Task: estimate the r2SCAN result for a (100) film of MgScZr (about 8 Å thick, with Cd for the outermost Mg).
Answer: work function Φ 3.31 eV